Computed values

The (110) surface plane of fluorite-type Al2Cu (8.1 Å film) was studied in PBEsol+D3, where its work function equals 4.66 eV.
Within LDA, the (110) surface plane of L10 PdAu (6.0 Å film) is found to have a work function of 5.76 eV.
Within optB86b-vdW, Te substituting for S in a sheet of TiSSe (1 in 12) is found to have a work function of 5.52 eV.
Within LDA, the (010) surface plane of TiMoSi2 (P-6m2, no. 187) (7.3 Å film) is found to have a work function of 4.04 eV.
The (101) surface plane of Zr2Si (I4/mcm, no. 140) (8.2 Å film) was studied in PBEsol, where its work function equals 3.40 eV.
Within r2SCAN, the (001) surface plane of YIn2N3 (Immm, no. 71) (10.0 Å film) is found to have a work function of 5.06 eV.
Gallium incorporated on the germanium sublattice (GaGe) in a sheet of GeBiSbTe4 (1 in 4) was studied in LDA (remark: doubtful), where its work function equals 5.07 eV.
Within PBE, the (100) surface of Ba2PdO3 (Immm) (7.7 Å film) is found to have a work function of 1.98 eV.
Within LDA, a (010) thin film of Be3ZnO4 (about 10 Å thick (on the ordered crystal's own axes), with S for the outermost O) is found to have a work function of 5.32 eV.
Within revPBE, the (11-20) surface of SrPtZnGa (R3m) (10.9 Å film) is found to have a work function of 3.43 eV.
Within PBE, the (100) surface plane of RuSe2 (Pnnm, no. 58) (9.8 Å film) is found to have a work function of 4.77 eV.
Within revPBE, the (100) surface of MnP-type NiSi (Pnma) (10.2 Å film) is found to have a work function of 4.56 eV. In experiments on NiSi (Pnma), the work function is 4.7 eV.
Within PBE, the (100) surface of FeCoB2 (Pmn21) (9.0 Å film) is found to have a work function of 4.98 eV.
A (11-20) thin film of Li3InGa (about 9 Å thick) was studied in RPBE, where its work function equals 3.70 eV.
Within PBE, a (0001) thin film of Nb2Mn (about 11 Å thick ({111} on the underlying cubic axes), with Ti for the outermost Nb) is found to have a work function of 3.16 eV.
Within vdW-DF, the (001) surface plane of W2MoSi6 (C222, no. 21) (19.9 Å film) is found to have a work function of 4.23 eV.